Calculated properties

missing oxygen atom in amorphous In-Zn oxide with an In-to-Zn atomic ratio of 5:1, averaged over sites by HSE06 (relaxed in HSE06) (remark: a learned potential made the glass; not checked against measurements; the RPA puts such levels lower in energy; some of its traps are shallow in r2SCAN, and may ionise in a larger cell; leaves out sites that trap nothing; at some sites another trap is over 1 eV lower) → (2+/0) thermodynamic transition level below the conduction band edge -0.61 eV
interstitial H in amorphous In-Sn oxide (In:Sn = 9:1), 153-atom sample no. 2 by r2SCAN (remark: a learned potential made the glass; not checked against measurements; the RPA puts such levels lower in energy) → E_CBM − ε(+1/-1) for the lowest-energy site at each q (hydride only at q = -1) -1.51 eV
interstitial O in amorphous Ga-Zn oxide (Ga:Zn = 1:2), at a site where it rests at charge 0 as a peroxide ion, with O bonded to Zn at 1.97 Å, Zn at 2.04 Å, Zn at 2.20 Å, and O bonded to Zn at 2.01 Å, Ga at 2.20 Å, Zn at 2.50 Å by r2SCAN (remark: a learned potential made the glass; not checked against measurements, and a related check on crystals missed; a single hole may be bound too weakly; one site in one model) → (−/2−) thermodynamic transition level below the conduction band edge 1.13 eV, (−/2−) thermodynamic transition level above the valence band edge 0.41 eV
self-trapped holes (a peroxide at charge +2) in amorphous In-Ga-Zn oxide (In:Ga:Zn = 2:1:2), on atoms within a few Å of an O site at the valence band maximum, originally bonded to Zn at 1.91 Å, Zn at 1.95 Å, In at 2.04 Å and Zn at 2.22 Å by HSE06 (relaxed in HSE06) (remark: a learned potential made the glass; not checked against measurements, and a related check on crystals missed; one site in one model) → (2+/+) thermodynamic transition level below the conduction band edge 1.42 eV, (2+/0) thermodynamic transition level above the valence band edge 0.82 eV, (2+/+) thermodynamic transition level above the valence band edge 1.04 eV